Simulation summary

When rhombohedral Zr6Ti12O in R-3m is calculated with DFT (r2SCAN), the zirconium 4d density of states at the Fermi energy per eV per zirconium atom is 0.72, the titanium 3d density of states at the Fermi energy per eV per titanium atom is 0.89 and the oxygen 2p density of states at the Fermi energy per eV per oxygen atom is 0.017.